First-principles data

With PET-OMat-S (machine-learned potential), we obtain for intermetallic MoRu2Al [Fm-3m] a bulk modulus B of 237 GPa.